{"compound": "Sc5Al3", "space_group": "#139", "system": "(100) surface plane, 4.3 Å slab", "method": "DFT-PBEsol", "surface energy per unit area [J/m2]": 1.29}
{"compound": "VPt4Pd2", "space_group": "#12", "system": "(110) surface plane, 10.5 Å slab", "method": "DFT-HSE06", "remark": "doubtful: it includes the strain energy of another functional's geometry", "surface energy per unit area [J/m2]": 1.86}
{"compound": "Ti4FePd3", "space_group": "#123", "system": "(110) surface plane, 8.0 Å slab", "method": "HSE12s", "remark": "doubtful: it includes the strain energy of another functional's geometry", "surface energy per unit area [J/m2]": 1.99}
{"compound": "Mg3ZrPt2", "space_group": "#26", "system": "(110) surface plane, 11.2 Å slab", "method": "DFT-PBEsol", "surface energy per unit area [J/m2]": 1.51}
{"compound": "NiCuAl2", "space_group": "#123", "system": "(110) surface plane, 6.1 Å slab", "method": "DFT-HSE06", "remark": "doubtful: it includes the strain energy of another functional's geometry", "surface energy per unit area [J/m2]": 1.39}
{"compound": "IrAsTe", "space_group": "#31", "system": "(100) surface plane, 9.8 Å slab", "method": "DFT (LDA)", "remark": "doubtful: it includes the strain energy of another functional's geometry", "surface energy per unit area [J/m2]": 1.57}
{"compound": "Cd5SSeTe3", "space_group": "#8", "system": "(010) surface plane, 4.4 Å slab", "method": "r²SCAN+SOC", "remark": "doubtful: it includes the strain energy of another functional's geometry", "surface energy per unit area [J/m2]": 0.25}
{"compound": "BaGaAl", "space_group": "P-6m2", "system": "(11-20) surface, 13.3 Å film", "method": "MACE-MPA-0 (machine-learned potential)", "surface energy per unit area [J/m2]": 0.70}
{"compound": "Sc3IrGa2Al3", "space_group": "#189", "system": "(10-10) surface plane, 23.0 Å slab", "method": "DFT-r2SCAN", "surface energy per unit area [J/m2]": 1.75}
{"compound": "LiAlSe2 (lithium aluminum diselenide)", "space_group": "#122", "system": "(110) surface plane, 8.3 Å slab", "method": "DFT (LDA)", "surface energy per unit area [J/m2]": 0.62}
{"compound": "CoCuInBi", "space_group": "#26", "system": "(110) surface plane, 9.7 Å slab", "method": "DFT-r2SCAN", "remark": "doubtful: it includes the strain energy of another functional's geometry", "surface energy per unit area [J/m2]": 0.73}
{"compound": "NbPd2", "space_group": "#71", "system": "(010) surface plane, 9.8 Å slab", "method": "DFT-HSE06", "remark": "doubtful: it includes the strain energy of another functional's geometry", "surface energy per unit area [J/m2]": 2.43}
{"compound": "FeCo3Pd2", "space_group": "#164", "system": "(10-10) surface plane, 9.0 Å slab", "method": "EAM (force field)", "surface energy per unit area [J/m2]": 1.81}
{"compound": "Zr5S2", "space_group": "C2/c", "system": "(001) surface, 6.4 Å film", "method": "r²SCAN+SOC", "remark": "doubtful: it includes the strain energy of another functional's geometry", "surface energy per unit area [J/m2]": 1.62}
{"compound": "NaLiSeO4", "space_group": "#82", "system": "(100) surface plane, 7.9 Å slab", "method": "DFT-PBEsol", "surface energy per unit area [J/m2]": 0.31}
{"compound": "AlB2-type TaB2", "space_group": "P6/mmm", "system": "(11-20) surface, 4.6 Å film", "method": "BLYP", "remark": "doubtful: it includes the strain energy of another functional's geometry", "surface energy per unit area [J/m2]": 1.72}
{"compound": "SrSbO2Cl", "space_group": "#63", "system": "(100) surface plane, 11.3 Å slab", "method": "DFT-r2SCAN", "surface energy per unit area [J/m2]": 0.86}
{"compound": "TiNbSi", "space_group": "#189", "system": "(10-10) surface plane, 17.6 Å slab", "method": "DFT-PBEsol", "surface energy per unit area [J/m2]": 2.69}
{"compound": "PdNi3", "space_group": "#166", "system": "(11-20) surface plane, 6.4 Å slab", "method": "MEAM (force field)", "surface energy per unit area [J/m2]": 1.78}
{"compound": "Ta2AuAl", "space_group": "#99", "system": "(110) surface plane, 4.0 Å slab", "method": "DFT-r2SCAN", "surface energy per unit area [J/m2]": 1.97}
{"compound": "Ti2Ga5", "space_group": "#127", "system": "(100) surface plane, 4.5 Å slab", "method": "DFT-HSE06", "remark": "doubtful: it includes the strain energy of another functional's geometry", "surface energy per unit area [J/m2]": 1.69}
{"compound": "PtCu4Ga", "space_group": "#164", "system": "(10-10) surface plane, 10.8 Å slab", "method": "DFT-PBEsol", "surface energy per unit area [J/m2]": 1.45}
{"compound": "Ta3Nb2W5", "space_group": "#10", "system": "(110) surface plane, 7.1 Å slab", "method": "DFT-r2SCAN", "surface energy per unit area [J/m2]": 3.40}
{"compound": "In2GaSb3", "space_group": "#44", "system": "(010) surface plane, 13.5 Å slab", "method": "DFT (LDA)", "remark": "doubtful: it includes the strain energy of another functional's geometry", "surface energy per unit area [J/m2]": 0.57}
{"compound": "CaMgPt2Al2", "space_group": "P-3m1", "system": "(10-10) surface, 3.8 Å film", "method": "DFT-PBEsol", "surface energy per unit area [J/m2]": 1.70}
{"compound": "Pd5CuGa6", "space_group": "Cmmm", "system": "(010) surface, 6.5 Å film", "method": "DFT-r2SCAN", "surface energy per unit area [J/m2]": 0.88}
{"compound": "CsSnBi", "space_group": "#186", "system": "(10-10) surface plane, 4.0 Å slab", "method": "DFT-r2SCAN", "surface energy per unit area [J/m2]": 0.31}
{"compound": "Zr4Co", "space_group": "Ibam", "system": "(010) surface, 18.9 Å film", "method": "DFT-PBEsol", "surface energy per unit area [J/m2]": 1.58}
{"compound": "Mn6Co5Ge", "space_group": "#65", "system": "(010) surface plane, 6.0 Å slab", "method": "PET-OMat-S (machine-learned potential)", "surface energy per unit area [J/m2]": 2.36}
{"compound": "NbW", "space_group": "Amm2", "system": "(110) surface, 8.3 Å film", "method": "HSE12s", "remark": "doubtful: it includes the strain energy of another functional's geometry", "surface energy per unit area [J/m2]": 3.37}
{"compound": "Cs2TaF2Br4", "space_group": "C2/m", "system": "(110) surface, 18.3 Å film", "method": "r²SCAN+rVV10+SOC", "surface energy per unit area [J/m2]": 0.14}
{"compound": "LaRh2P2", "space_group": "P4/nmm", "system": "(100) surface, 8.3 Å film", "method": "DFT-r2SCAN", "surface energy per unit area [J/m2]": 1.10}